PBE+D3 predicts that ordered ZnS<sub>0.5</sub>Se<sub>0.5</sub> (R3m) (remark: doubtful) has an energy relative to the P3m1 structure of -17.37 meV/atom.